First-principles data

At the r²SCAN+D3(BJ) level, SrSiAs2 in I-42d shows a calculated VBM–CBM gap of 1.12 eV.
At the MS-PBEl level, cubic Au₂In in #227 shows a calculated VBM–CBM gap of 0.00 eV.